Computed values

Compound, Case, Theory, Remark, "Saturation density of molecules, until sites are exhausted or further molecules bind over 0.7 eV more weakly than the first [molecules per nm²]"
clean (100)-oriented TiN surface, "inhibitor layer of trichloro(propyl)silane (bound by Si(nPr)Cl3 → SiC3H7Cl2* + Cl*), 1.78 nm² cell", RPBE//r2SCAN+rVV10, r2SCAN+rVV10 missed its lab check on layers' densities and losses; its electronic state is in doubt, 1.7